DFT results

At the DFT (r2SCAN) level, MgIrNiGa in F-43m shows a formation energy per atom of -0.4 eV/atom.